{"compound": "aluminium nitride", "space_group": "F-43m", "system": "ε_[111] = +1.5%, uniaxial", "method": "PET-OMat-S (machine-learned potential)", "strain energy [meV per atom]": 2.944, "uniaxial stress (tension positive) [GPa]": 5.955}